Calculated properties

1. tetragonal SrClBr (P4/nmm), neutral chlorine-site vacancy (V_{Cl}), 24-site supercell: r2SCAN total spin magnetic moment of the cell 1 μB, maximum atom-resolved spin moment 0.034 μB
2. monoclinic CoC14N2H18O5 (Pm), phosphorus-on-oxygen substitution (P_{O}) (site 1 of 5), on 1 of 5 sublattice sites: rVV10 total spin magnetic moment of the cell 2 μB, maximum atom-resolved spin moment 1.572 μB
3. zinc-blende gallium nitride (F-43m), lithium-on-gallium substitution (Li_{Ga}), on 1 of 16 sublattice sites: r2SCAN total spin magnetic moment of the cell 2 μB, maximum atom-resolved spin moment 0.288 μB
4. NaAg2InCl6 (R3), Sn substituting for In, 1 in 4: PBEsol total spin magnetic moment of the cell 1 μB, maximum atom-resolved spin moment 0.248 μB
5. seligmannite (CuPbAsS3), neutral arsenic-site vacancy (V_{As}) (site 2 of 2), 24-site supercell: SCAN+rVV10 (remark: doubtful: the moment doesn't fit the electron count, so bands are partly filled on this k-mesh) total spin magnetic moment of the cell 2.151 μB, maximum atom-resolved spin moment 0.283 μB
6. monoclinic H4CrO2Cl2 (C2/m), sulfur-on-oxygen substitution (S_{O}), on 1 of 6 sublattice sites: r2SCAN (remark: not the ground state) total spin magnetic moment of the cell 12 μB, maximum atom-resolved spin moment 3.314 μB
7. orthorhombic ordered Mg0.875Zn0.125O (Pmmm), neutral magnesium-site vacancy (V_{Mg}) (site 2 of 4), 32-site supercell: r2SCAN total spin magnetic moment of the cell 2 μB, maximum atom-resolved spin moment 0.235 μB
8. rhombohedral ScGaO3 (R3), tin-on-scandium substitution (Sn_{Sc}) (site 1 of 2), on 1 of 8 sublattice sites: r2SCAN total spin magnetic moment of the cell 1 μB, maximum atom-resolved spin moment 0.181 μB
9. monoclinic ordered Mg0.5Zn0.5O (P2/m), neutral fluorine interstitial (F_{i}), 32-site supercell: PBEsol (remark: doubtful) total spin magnetic moment of the cell 0.500 μB, maximum atom-resolved spin moment 0.210 μB
10. rhombohedral KScS2 (R-3m), arsenic-on-sulfur substitution (As_{S}), on 1 of 14 sublattice sites: r²SCAN+D3(BJ)-ATM total spin magnetic moment of the cell 1 μB, maximum atom-resolved spin moment 0.409 μB
11. palmierite-type Ba3Nb2O8 (R-3m), hafnium-on-niobium substitution (Hf_{Nb}), on 1 of 4 sublattice sites: r²SCAN+D3(BJ) total spin magnetic moment of the cell 1 μB, maximum atom-resolved spin moment 0.235 μB
12. rhombohedral RbYIn2Cl6 (R3), neutral chlorine-site vacancy (V_{Cl}) (site 1 of 2), 30-site supercell: PBEsol total spin magnetic moment of the cell 1 μB, maximum atom-resolved spin moment 0.152 μB
13. UAsSb (P4/nmm), neutral Sb-on-As antisite, 24-atom cell: PBEsol (remark: doubtful) total spin magnetic moment of the cell 0.081 μB
14. orthorhombic perovskite lanthanum gallate, barium-on-lanthanum substitution (Ba_{La}), on 1 of 8 sublattice sites: r2SCAN total spin magnetic moment of the cell 0.990 μB, maximum atom-resolved spin moment 0.095 μB
15. NaAg3TiTe4 (P-43m), Mg substituting for Ag, 1 in 12: r2SCAN total spin magnetic moment of the cell 1 μB, maximum atom-resolved spin moment 0.544 μB
16. monoclinic InVO4 (C2/m), Zr substituting for V (site 1 of 2), 1 in 4: PBEsol (remark: doubtful: it relaxed to a cell whose proportions differ from the given one's by over 8%) total spin magnetic moment of the cell 1 μB, maximum atom-resolved spin moment 0.348 μB
17. orthorhombic lithium manganese(III) oxide (Fddd), neutral oxygen-site vacancy (V_{O}), 32-site supercell: r²SCAN+rVV10 total spin magnetic moment of the cell 0.000 μB, maximum atom-resolved spin moment 3.797 μB
18. orthorhombic K2AgAs (Cmcm), manganese-on-silver substitution (Mn_{Ag}), 25% Mn doping: PBEsol total spin magnetic moment of the cell 4 μB, maximum atom-resolved spin moment 3.685 μB
19. CoC4N2H4Cl2, Si substituting for C in a sheet, 1 in 8: HLE17 total spin magnetic moment of the cell 4 μB, maximum atom-resolved spin moment 2.594 μB
20. BiTaO4 (P-1), Ru substituting for Ta (site 1 of 2), 1 in 4: mTASK total spin magnetic moment of the cell 3 μB
21. rhombohedral VTe2H (R3m), neutral hydrogen-site vacancy (v_{H}), 28-site supercell: rVV10 total spin magnetic moment of the cell 1 μB, maximum atom-resolved spin moment 0.283 μB
22. Ca2OsInO6 (P21/c), neutral F interstitial, 40-atom cell: AM05 (remark: not the ground state) total spin magnetic moment of the cell 11 μB, maximum atom-resolved spin moment 1.755 μB
23. triclinic RaI4 (P-1), tellurium-on-iodine substitution (Te_{I}) (site 2 of 4), on 1 of 24 sublattice sites: r²SCAN+D3(BJ)-ATM total spin magnetic moment of the cell 1 μB, maximum atom-resolved spin moment 0.490 μB
24. tetragonal ordered YSc0.5Al0.5N2 (I-4), neutral aluminum-site vacancy (V_{Al}), 40-site supercell: LDA (remark: doubtful: the moment doesn't fit the electron count, so bands are partly filled on this k-mesh) total spin magnetic moment of the cell 2.846 μB, maximum atom-resolved spin moment 0.270 μB
25. 2H-molybdenum diselenide, calcium-on-molybdenum substitution (Ca_{Mo}), 5.56% Ca doping: rVV10 (remark: doubtful: the moment doesn't fit the electron count, so bands are partly filled on this k-mesh) total spin magnetic moment of the cell 1.452 μB, maximum atom-resolved spin moment 0.170 μB
26. monoclinic ordered Mg0.375Cd0.125Zn0.5S (Cm), antimony-on-magnesium substitution (Sb_{Mg}) (site 2 of 3), on 1 of 6 sublattice sites: rev-vdW-DF2 (remark: doubtful: the moment doesn't fit the electron count, so bands are partly filled on this k-mesh) total spin magnetic moment of the cell 0.778 μB, maximum atom-resolved spin moment 0.217 μB
27. tetragonal ordered LiCl0.5Br0.5 (I-42d), sulfur-on-chlorine substitution (S_{Cl}), on 1 of 8 sublattice sites: r2SCAN total spin magnetic moment of the cell 1.001 μB, maximum atom-resolved spin moment 0.494 μB
28. hexagonal sodium diselenide (P6_3/mmc), arsenic-on-selenium substitution (As_{Se}), on 1 of 16 sublattice sites: r2SCAN total spin magnetic moment of the cell 1 μB, maximum atom-resolved spin moment 0.319 μB
29. tetragonal Cs3CdCl5 (I4/mcm), lithium-on-cadmium substitution (Li_{Cd}), on 1 of 4 sublattice sites: r2SCAN total spin magnetic moment of the cell 1 μB, maximum atom-resolved spin moment 0.145 μB
30. monoclinic Ba2V3O9 (P2_1), germanium-on-oxygen substitution (Ge_{O}) (site 7 of 9), on 1 of 18 sublattice sites: PBEsol total spin magnetic moment of the cell 2 μB, maximum atom-resolved spin moment 1.079 μB
31. molybdenum ditelluride, aluminum-on-molybdenum substitution (Al_{Mo}) in a sheet, on 1 of 12 sublattice sites: N12-SX total spin magnetic moment of the cell 0.999 μB, maximum atom-resolved spin moment 0.138 μB
32. trigonal RhCoNiAl3 (P3m1), indium-on-aluminum substitution (In_{Al}) (next to 6 Al, 3 Co, 2 Ni and 3 Rh), 5.56% In doping: LDA (remark: doubtful) total spin magnetic moment of the cell 0.005 μB